Q: What does r2SCAN on r2SCAN+rVV10 geometries give for an O atom (bonded to C, and to Hf of the surface) of intact adsorbed W(CO)6 on fluorinated (-111) face of monoclinic-phase HfO2 carrying 18.3 fluorine atoms per square nanometer (coverage 0.76 per nm²) (remark: the surface is metastable, as it has a lower form; a bond of the surface opens)?
A: The Q_Bader of O (ground state) is -1.22 e, the net Bader charge of the core-ionized oxygen atom, core-hole charge included is -0.75 e and the screening electrons gained by the adsorbate with the core hole (Bader count, which overstates charge transfer) is 0.08.

Task: estimate the r2SCAN on r2SCAN+rVV10 geometries result for a surface O atom (bonded to H and Si, and to Ta of the adsorbate; donating an H bond to O; 0.1 Å below the adsorbate-free surface's top heavy atom) beside intact adsorbed TaF5 on Si(100)-(2×1), with one OH and one H on each dimer, and every OH on the same side of the row (coverage 0.85 per nm²) (remark: the surface is metastable, as it has a lower form).
Answer: Q_Bader of O (ground state) -1.45 e and net Bader charge of the core-ionized oxygen atom, core-hole charge included -0.93 e